Computed values

We ran r2SCAN on orthorhombic Co3FeMn4 [Immm] and found that its density is 7.76 g/cm³, its energy above competing phases is 58 meV/atom, its cohesive energy is 4.14 eV/atom and its states at Fermi level is 0.25 per eV per atom.

When monoclinic Ba2HfS5 [P2] is calculated with r2SCAN+rVV10, the energy of formation is -1.93 eV per atom.

When tetragonal Ge4Sb4Ti3W [P4/nmm] is calculated with r2SCAN, the shear modulus is 89 GPa and the Young's modulus is 213 GPa.

When B2 CsI is calculated with G0W0 from r2SCAN, the computed band gap by G0W0 is 6.33 eV. As measured, it has a band gap of 6.1 eV (CsCl type).

When orthorhombic Ba3O4 [Cmcm] is calculated with HSE06, the computed least direct gap is 3.16 eV and the computed band gap with spin-orbit coupling is 3.10 eV.

When tetragonal Ni8Pd [I4/mmm] is calculated with r2SCAN, the net moment is 0.71 μB per atom.

We ran r2SCAN+rVV10 on LaGaSi [I41md] and found that its volume is 22.2 Å³ per atom.

We ran r2SCAN+D4 on a trigonal Sb25Te12(0001) slab [P-3m1] and found that its surface energy is 0.20 J/m².